Calculated properties

Calculations on La-doped m-HfO2 (P21/c, 12.5% cation substitution, 3.12% of O sites vacant for charge compensation, dopants filling successive cation planes normal to the polar-phase c axis) (Hf28La4O62 supercell, zero stress) with r2SCAN+rVV10 yield a mean Bader charge of La of 2.15 e, a mean Bader charge of Hf of 2.71 e and a mean Bader charge of O of -1.36 e.